Computed values

Crystal, System, Functional, Remark, Result
"Si0.5Ge0.5(100) fully covered by OH–Si–Ge–H dimers, with the adsorbates on alternating sides of the row", "etch step (*Ge)(*GeH)(*Si)Si(OH) + HF(g) + HF(g) → (*GeH)(*Si)SiF(OH) + *GeH + HF(g) (HF breaking the Si-Ge back bond, with a second HF as the proton's relay), scission of the 2.39 Å bond at the Si center initially coordinated by one O (1.66 Å), one Si (2.36 Å) and two Ge (2.39, 2.47 Å), 1.22 nm² cell", HSE06-D3(BJ)//r2SCAN+rVV10, "its k-points omit Γ, so the gap may be too wide; one random arrangement of the alloy", "calculated HOMO–LUMO gap of the thin slab before the step, including surface states 1.89 eV; slab HOMO energy vs. vacuum before the reaction step -4.99 eV; vacuum-referenced lowest unoccupied eigenvalue of the slab prior to the step -3.10 eV; calculated band gap of the thin slab at the transition state, including surface states 1.95 eV; calculated band gap E_g of the thin slab after reaction (surface states included, any gas-phase product removed) 2.04 eV; vacuum-referenced energy of the slab's highest occupied state after reaction and desorption of any volatile product -5.16 eV"
OH-functionalized amorphous SiO2 at 4.1 OH/nm², "etch step (*O)2SiF2 + FNO(g) → (*O)SiF3 + *ONO (FNO breaking the Si-O back bond; once the site has reacted with 1 HF), Si site, starting coordination 2 F (1.57, 1.58 Å) + 2 O (1.60, 1.61 Å), rupture of the 1.61 Å bond, lateral cell area 1.45 nm²", HSE06-D3(BJ)//r2SCAN+rVV10, "one patch of a glass that a learned potential made; one site of one small amorphous model; the surface is metastable, as it has a lower form", "calculated HOMO–LUMO gap of the thin slab before the step, including surface states 7.42 eV; slab HOMO energy vs. vacuum before the reaction step -8.96 eV; vacuum-referenced lowest unoccupied eigenvalue of the slab prior to the step -1.54 eV; calculated thin-slab band gap including surface states with the products adsorbed 4.98 eV"
(2×1) Ge(100) with one hydrogen atom chemisorbed on each atom of the surface dimers, "etch step (*Ge)2GeF2 + HF(g) → (*Ge)GeF3 + *GeH (HF breaking the Ge-Ge back bond; once the site has reacted with 1 HF), in-plane cell area of 1.28 nm²", r2SCAN+rVV10, "its k-points omit Γ, so the gap may be too wide", "calculated HOMO–LUMO gap of the thin slab before the step, including surface states 1.46 eV; calculated band gap of the thin slab at the transition state, including surface states 1.35 eV; calculated thin-slab band gap including surface states with the products adsorbed 1.48 eV"
"amorphous Si2N2O with 1.7 NH2, 3.4 OH and 3.4 NH per nm²", "reaction NH2* + aniline → NHPh* + NH3 (surface group's replacement), simulation cell of area 1.18 nm²", HSE06-D3(BJ)//r2SCAN+rVV10, one patch of a glass that a learned potential made, calculated HOMO–LUMO gap of the thin slab before reaction (including surface states) 5.19 eV; slab HOMO energy vs. vacuum before reaction -6.25 eV; lowest unoccupied eigenvalue of the slab prior to the step (E_vac = 0) -1.06 eV